First-principles data

[r²SCAN+rVV10] rubidium lanthanum iodide (RbLaI4) in C2/c, monoclinic: volume = 59 Å³/atom
[HSE06 hybrid DFT] francium copper uranium sulfide (FrCuUS3) in Cmcm, orthorhombic: theoretical direct gap E_g^dir = 2.30 eV
[r2SCAN meta-GGA] Rh3Sn intermetallic in I4/mmm, tetragonal: avg. Bader vol. (Rh) = 15.4 Å3, avg. Bader vol. (Sn) = 14.3 Å3
[r²SCAN+U] RbSrUBr6 in P-31c: formation enthalpy = -2.1 eV/atom
[r2SCAN meta-GGA] V4Mn3Fe intermetallic in Pmmm, orthorhombic: volume-normalized absorption cross section of a small nanosphere in water (400–700 nm) = 10 μm²/μm³, volume-normalized absorption cross section of a small nanosphere in water (700–1350 nm) = 6.2 μm²/μm³
[r2SCAN meta-GGA] MgPd6Pt intermetallic in Fm-3m, cubic: average Bader charge of Mg = 1.63 e, average Bader charge of Pd = -0.23 e, average Bader charge of Pt = -0.26 e
[HSE06 hybrid DFT] NdV2O6(IO3) in Pbcm, orthorhombic (remark: 4f levels left out): theoretical VBM–CBM gap = 3.9 eV
[r2SCAN meta-GGA] RuCuGa2 intermetallic in P4/mmm, tetragonal: volume-normalized absorption cross section of a small nanosphere in water (400–700 nm) = 14 μm²/μm³, volume-normalized absorption cross section of a small nanosphere in water (700–1350 nm) = 5.5 μm²/μm³
[r2SCAN meta-GGA] Sc2HfFe9 intermetallic in R-3m, rhombohedral: smallest iron–iron separation d_min = 2.43 angstrom, nearest-neighbour bond length d(Hf–Fe) = 2.85 angstrom, nearest-neighbour bond length d(Sc–Fe) = 2.87 angstrom
[r2SCAN meta-GGA] calcium yttrium gallium germanide (CaYGaGe) in Amm2, orthorhombic: Y 4d orbital occupancy per atom = 2.0, normalized first moment of the occupied Y 4d projected density of states about E_F = -1.98 eV, Ga 4s orbital occupancy per atom = 1.3, normalized first moment of the occupied Ga 4s projected density of states about E_F = -6.14 eV, Ga 4p orbital occupancy per atom = 2.6, normalized first moment of the occupied Ga 4p projected density of states about E_F = -2.05 eV
[r²SCAN+rVV10] C4H12BN in P-1: stiffness matrix element C24 = 3.3 GPa, stiffness matrix element C25 = 0.7 GPa, stiffness matrix element C26 = 1.5 GPa, stiffness matrix element C34 = 2.5 GPa, stiffness matrix element C35 = 1.1 GPa, stiffness matrix element C36 = 2.3 GPa
[r²SCAN+rVV10] yttrium silver antimonide (Y2AgSb4) in P-4m2, tetragonal: interband ε_2 at 0.5 eV = 33, interband ε_2 at 0.75 eV = 24, interband ε_2 at 1 eV = 26, interband ε_2 at 1.25 eV = 21, interband ε_2 at 1.5 eV = 12, interband ε_2 at 2 eV = 9.4
[r2SCAN meta-GGA] Y2SiB3 in Fmmm, orthorhombic: volume = 14 Å³/atom
[r²SCAN shifted to the HSE06 gap] PtAu(SO4)2 in C2/m, monoclinic: refractive index at 589 nm for light polarized at 33° to a = 0.55, refractive index for 589 nm light polarised parallel to the b-axis = 1.59, refractive index at 589 nm at 49° to the c axis = 1.68
[r2SCAN meta-GGA] sodium thallium fluoride (NaTl2F7) in R-3m, rhombohedral: Tl 6s orbital occupancy per atom = 0.6, DOS-weighted average of E − E_VBM over occupied Tl 6s states = -4.52 eV, Tl 6p orbital occupancy per atom = 0.5, DOS-weighted average of E − E_VBM over occupied Tl 6p states = -2.46 eV, F 2p orbital occupancy per atom = 5.6, DOS-weighted average of E − E_VBM over occupied F 2p states = -1.33 eV
[r2SCAN meta-GGA] YZrIn2 intermetallic in P4/mmm, tetragonal: bulk elastic modulus = 78 GPa
[r²SCAN+rVV10] K2NbBr2Cl4 in C2/m, monoclinic: average spin moment m_s per Nb site including the moments it induces = 1 μ_B
[r2SCAN meta-GGA] TiTa6Ru2 in C2/m: bulk elastic modulus = 220 GPa
[r2SCAN meta-GGA] Mn6RuIr intermetallic in P4/m, tetragonal: Mn 3d orbital occupancy per atom = 5.6, normalized first moment of the occupied Mn 3d projected density of states about E_F = -3.29 eV, Ru 4d orbital occupancy per atom = 7.7, normalized first moment of the occupied Ru 4d projected density of states about E_F = -2.38 eV, Ir 5d orbital occupancy per atom = 8.2, normalized first moment of the occupied Ir 5d projected density of states about E_F = -3.21 eV
[r2SCAN meta-GGA] scandium iron carbide (ScFe2C2) in Fddd, orthorhombic: theoretical VBM–CBM gap = 0.0 eV
[r²SCAN+rVV10 shifted to the HSE06 gap] Mg2SBr2 in P-3m1, trigonal: long-wavelength limit of the optical refractive index n_∞ = 1.99, high-frequency relative permittivity = 3.95, index of refraction at 589 nm = 2.03, long-wavelength Δn = 0.024, birefringence at 589 nm = 0.028, Abbe number = 30
[r2SCAN meta-GGA] zirconium tin nitride (Zr4SnN3) in P6_3/mmc, hexagonal: resistivity × MFP, worst axis = 22.9 ×10⁻¹⁶ Ω m²
[r²SCAN+U] lithium silver copper chloride (LiAgCuCl4) in Imma, orthorhombic: avg. Bader vol. (Li) = 3.7 Å3, avg. Bader vol. (Ag) = 22.9 Å3, avg. Bader vol. (Cu) = 11.0 Å3, avg. Bader vol. (Cl) = 27.6 Å3
[r2SCAN meta-GGA] Ba2AuSn3 intermetallic in Fmmm, orthorhombic, 119Sn Mössbauer spectrum: site-averaged isomer shift δ_IS (CaSnO3 or SnO2 reference) = 1.96 mm/s